Crystal & Space group & System & Theory & Result \\
\hline
C$_{2}$Nb$_{2}$TaV & Cm & +3.6% [100] uniaxial strain & r2SCAN meta-GGA & volume 13.5 Å³ per atom \\
MgZnO2 & R3m & +1.2% biaxial strain in the (0001) plane & PBEsol+D3(BJ) & energy relative to the unstrained cell 2.385 meV/atom; mean in-plane stress, positive in tension 3.018 GPa \\
MgSe$_{3}$Zn$_{2}$ & P3m1 & - & MACE-MPA-0 (machine-learned potential) & lowest optical phonon at the zone centre (negative if imaginary) 29.70 cm⁻¹ \\
alpha-Si3N4 & P31c & - & DFT (PBE) & lowest optical phonon at the zone centre (negative if imaginary) 194.2 cm⁻¹ \\